DFT results

clean (111) facet of Cu, bis(ethylcyclopentadienyl)ruthenium adsorbed on a full inhibitor layer of isopropanol (bound by iPrOH → C3H7O* + ½ H2; 3.4 per nm²), less one molecule per cell,, 1.48 nm² surface unit cell, gas-phase pressure of 10 Pa by transition-state theory on r2SCAN+rVV10 (remark: not checked against measurements; with estimated vibrations) => log10 of the equilibrium fractional coverage by the intact molecule, ignoring reactions (250 °C) -5.2
clean amorphous HfO2, bis(ethylcyclopentadienyl)ruthenium adsorbed on a full inhibitor layer of aniline (bound by aniline → C6H6N* + H*; 1.7 per nm²), 1.19 nm² surface unit cell, gas-phase pressure of 10 Pa by transition-state theory on optB88-vdW//r2SCAN+rVV10 (remark: not checked against measurements; crowded by its periodic images; one patch of a glass that a learned potential made; with estimated vibrations) => log10 of the equilibrium fractional coverage by the intact molecule, ignoring reactions (250 °C) -3.6